Within SevenNet-0+D3(BJ) (machine-learned potential), rutile stannic oxide(101) surface (d_slab = 8.0 Å) is found to have a surface energy γ of 1.63 J/m².